MACE-MPA-0 (machine-learned potential) gives neutral interstitial H in chromium triiodide (CrI₃) in P3̄1m (24-atom cell, Cr-rich) (remark: doubtful: it includes the strain energy of another functional's geometry) a formation energy of 0.99 eV.
DFT-HSE06 predicts that a (100)-oriented SnAg₂S₂Se surface in Cmc2₁ (18.3 Å film) has a mean nearest-neighbour distance of 2.443 Å, a distance between the top and bottom atomic planes of the slab of 16.69 Å and a smallest interatomic separation of 2.364 Å.
SCAN+rVV10 gives a (100) film of CaNiPN (about 7 Å thick (on the ordered crystal's own axes)) a calculated E_gap of 0.00 eV.
DFT-r2SCAN gives a (100)-oriented Cd₅S₃SeTe surface in Imm2 (8.5 Å film) a surface energy per unit area of 0.36 J/m2.
DFT-PBEsol predicts that CsLiMnTe2 in I-4m2 (remark: not the ground state) has a maximum local spin moment of 4.339 Bohr magnetons.
DFT-r2SCAN predicts that the neutral Na self-interstitial in Pb₂NaCsBr₆ in R3 (30-atom cell, from the pure elements) has a formation energy of -0.43 eV.
HSE12s gives a (110)-oriented ZnCa₂O₃ surface in Cmc2₁ (11.2 Å film) (remark: doubtful: the cells may differ in a second way, such as a distortion that only some of them made, so their differences needn't come from the stated change) a calculated E_gap of 3.24 eV.
DFT-HSE06 predicts that a (010)-oriented Rb₂HOBr surface in P2₁/m (8.8 Å film) has an electron affinity χ of 1.21 eV.
DFT-r2SCAN predicts that the (101) surface of Ir5Pt in P4/mmm (10.6 Å film) has a work function of 5.09 eV.
HSEsol gives a (010)-oriented Ga₄N₃As surface in Cm (8.4 Å film) (remark: doubtful: it includes the strain energy of another functional's geometry) a surface energy per unit area of 0.62 J/m2.
HISS predicts that Sb substituting for Al (site 2 of 2) in D022 VAl3 in I4/mmm (1 in 27) (remark: doubtful: the average over energy may be far from the value at the Fermi level itself, and can even change the other way) has a density of electronic states g(E) within roughly 0.4 eV on either side of the Fermi level of 0.157 states/eV per atom.
r²SCAN+SOC gives a Ga atom occupying a Sn lattice site in SnV₆Ge in Pm3̄ (1 in 4) a density of electronic states g(E) within roughly 0.4 eV on either side of the Fermi level of 1.238 states/eV per atom.
DFT-r2SCAN predicts that a (100)-oriented AlGa₂N₂As surface in Imm2 (5.1 Å film) has a calculated E_gap of 0.00 eV.
BEEF-vdW predicts that Pb5SnTe6 in C2/m has a calculated E_gap of 0.64 eV.
DFT-HSE06 predicts that a film, in (110) orientation, of ScRbO₂ (about 10 Å thick (on the ordered crystal's own axes), with K for the outermost Rb) has an electron affinity χ of 1.32 eV.
DFT-PBEsol predicts that a Cl atom occupying a Te lattice site (site 2 of 2) in Y₆As₂PTe₃ in P1̄ (1 in 9) has a density of electronic states g(E) within roughly 0.4 eV on either side of the Fermi level of 0.356 states/eV per atom.
MACE-MPA-0 (machine-learned potential) predicts that the (100) surface of YNiP2 in I-4m2 (7.5 Å film) has a surface energy per unit area of 1.53 J/m2.
DFT-r2SCAN gives HgCdBaCs₂S₄ in Cm a V/N of 32.5 A^3/atom.
DFT-HSE06 predicts that a (100)-oriented SnPd₇Ge₂ surface in I4/mmm (6.0 Å film) has a density of electronic states g(E) within roughly 0.2 eV on either side of the Fermi level of 0.264 states/eV per atom.
DFT-r2SCAN gives Ga₂ZnS₂Se₂ in P1 a Hill-averaged shear modulus G_H of 29.68 GPa, a modulus of elasticity (Hill average) of 73.97 GPa, a max. Γ phonon freq. (computed cell) of 354.9 1/cm, an isotropic Poisson ratio (VRH) of 0.246, a longitudinal wave speed c_L in a polycrystal of 4.431 km/s and a S-wave velocity of the polycrystalline material of 2.572 km/s.
rev-vdW-DF2 predicts that a neutral Ag-on-Mg antisite defect in CuAgIrY₃Mg₃ in P3 (27-atom cell) has a density of electronic states g(E) within roughly 0.4 eV on either side of the Fermi level of 0.729 states/eV per atom.
DFT-PBEsol predicts that a (010)-oriented Al₂Ga₃As₄Sb surface in Cm (6.1 Å film) has an electron affinity χ of 4.97 eV.
DFT-PBEsol predicts that a Cl atom occupying an O lattice site (2-fold site) in hexagonal lithium potassium sulfate (1 in 24) has a net magnetic moment of the simulation cell (spin only) of 1 Bohr magnetons and a maximum local spin moment of 0.185 Bohr magnetons.
DFT-HSE06 predicts that a (112̄0)-oriented Bi₂SrLi₄ surface in R3̄m (11.9 Å film) has a calculated E_gap of 1.11 eV.
DFT (LDA) predicts that a neutral Al vacancy (site 3 of 4) in Sc3InAl4N8 in Pm (48-atom cell, from the pure elements) (remark: doubtful: it includes the strain energy of another functional's geometry) has a formation energy of 9.33 eV.
DFT-r2SCAN predicts that the (100) surface of Ti4VGa3 in I4/mcm (10.0 Å film) (remark: doubtful) has a mean nearest-neighbour distance of 2.608 Å, a distance between the top and bottom atomic planes of the slab of 9.166 Å and a smallest interatomic separation of 2.501 Å.
DFT-HSE06 gives a neutral vacant Pt site (site 2 of 4) in Pt₄SSe₂Te₅ in P3m1 (36-atom cell) (remark: doubtful: the average over energy may be far from the value at the Fermi level itself, and can even change the other way) a density of electronic states g(E) within roughly 0.4 eV on either side of the Fermi level of 0.238 states/eV per atom.
DFT-r2SCAN gives a neutral vacant N site (site 4 of 4) in NbTi₄CN₄ in R3m (40-atom cell) a density of electronic states g(E) within roughly 0.4 eV on either side of the Fermi level of 0.389 states/eV per atom.
rev-vdW-DF2 predicts that a neutral Sc vacancy in Sc2FeAu in P4/mmm (32-atom cell) has a density of electronic states g(E) within roughly 0.4 eV on either side of the Fermi level of 0.686 states/eV per atom.
mTASK predicts that AlTaMg₂B₈ in P6/mmm has a density of electronic states g(E) within roughly 0.4 eV on either side of the Fermi level of 0.137 states/eV per atom.
DFT-r2SCAN gives a (100)-oriented Bi₂RbBr₇ surface in P1̄ (14.7 Å film) (remark: doubtful: it includes the strain energy of another functional's geometry) a surface energy per unit area of 0.18 J/m2.
vdW-DF2 gives a Pb atom occupying a Ga lattice site in GaInAsSb in Pmn2₁ (1 in 8) a substitutional energy of 0.78 eV.